{"formula": "LiCuGa2Se2S2", "sg": "C2", "case": "+2.4% biaxial strain in the (010) plane", "xc": "HSE06", "length of lattice vector a [Å]": 8.028, "b-axis length [Å]": 10.46, "unit-cell edge length c [Å]": 5.662, "ρ [g cm⁻³]": 4.196, "mean nearest-neighbour distance [Å]": 2.359, "d_max from Ga to its first coordination shell [Å]": 2.418}
{"formula": "Ga2NSb", "sg": "Pmc21", "case": "at 2 GPa", "xc": "HSE06", "V/N [Å³/atom]": 18.3}
{"formula": "FrScSe2", "sg": "No. 194", "xc": "r2SCAN", "enthalpy of formation [eV per atom]": -1.80}
{"formula": "MgHg2SeTe2", "sg": "No. 156", "xc": "HSE06", "theoretical band gap [eV]": 0.30}
{"formula": "CsKHgSe2", "sg": "No. 119", "xc": "MS1", "directional harmonic mean hole mass ⟨1/mh*⟩⁻¹ [mₑ]": 0.333}
{"formula": "RhSn2", "sg": "No. 140", "case": "keeping the CoSn2 lattice", "xc": "r2SCAN+rVV10", "theoretical band gap [eV]": 0.00, "expt.": "unstrained RhSn2 (C16, I4/mcm): band gap 0 eV (a metal, no gap)"}
{"formula": "GaSnSbTe4", "sg": "No. 160", "xc": "rVV10", "enthalpy of formation [eV per atom]": -0.17}
{"formula": "Na2PbHgCl6", "sg": "R3", "case": "+1.5% uniaxial strain along [1-100]", "xc": "r2SCAN", "length of lattice vector a [Å]": 7.091, "unit-cell edge length c [Å]": 18.84, "ρ [g cm⁻³]": 4.092, "mean nearest-neighbour distance [Å]": 2.713, "minimum first-shell coordination distance d_min of Pb [Å]": 2.829, "d_max from Pb to its first coordination shell [Å]": 2.976}
{"formula": "Z-phase TaCrN", "sg": "No. 129", "xc": "r2SCAN-L", "V/N [Å³/atom]": 11.1}
{"formula": "Hf2WIn", "sg": "No. 123", "xc": "PBEsol", "DOS near EF (about ±0.2 eV) [states/eV per atom]": 0.512, "average band velocity magnitude at EF [10⁵ m/s]": 4.645, "GH [GPa]": 65.89, "polycrystalline Young's modulus (Hill) [GPa]": 170.9, "stiffness matrix element C11 [GPa]": 226.4, "stiffness matrix element C12 [GPa]": 112.4}
{"formula": "MgMnO2", "sg": "No. 123", "xc": "r2SCAN", "remark": "not the ground state", "theoretical band gap [eV]": 0.30}
{"formula": "CO2", "sg": "No. 167", "case": "at a pressure of 3 GPa", "xc": "PET-OMAD-S+D3(BJ) (machine-learned potential)", "lowest optical-branch frequency at the BZ center (negative for an imaginary mode) [1/cm]": 49.13}